r²SCAN predicts that yttrium sulfide (Y3S4) in Cmmm has a bulk modulus B of 68 GPa.

r²SCAN predicts that monoclinic AgO has a κL along the highest-κ direction at room temperature (r2SCAN, BTE) of 8.25 W/(m·K) and a r2SCAN lattice thermal conductivity for 50 nm grains normalized to the bulk value at room temperature of 69.2 %.

r²SCAN predicts that Sc3S4 in Cmmm has a magnetic moment per atom of 0.0 μB/atom.

AMSET without the carriers' screening of phonons (r2SCAN's bands fitted to HSE06's, with spin-orbit coupling) predicts that scandium molybdenum oxide (Sc2MoO6) in P4_2/mnm has a μn at 900 K from AMSET of 1 cm2/V·s, an AMSET-calculated power factor (PF) at 900 K, maximised over electron concentration of 2.1 μW/(cm K²), an AMSET-predicted Seebeck coefficient α at 900 K for 10¹⁹ cm⁻³ electron doping of -563 μV K⁻¹, a maximum figure of merit zT under electron doping at 900 K using an assumed lattice thermal conductivity of 0.18, an electron mobility μe at 900 K along the second-highest-mobility axis (AMSET) of 0.0 cm2/V·s and a 1/τ_POP (electrons, pure crystal, 900 K) of 699.4 per ps.